Compound  Theory  Reaction enthalpy at 298 K [eV]
the reaction MoCl4(g) + 2 H2O(g) → Mo(s) + O2(g) + 4 HCl(g)  CCSD(T) with measured sublimation enthalpies  4.46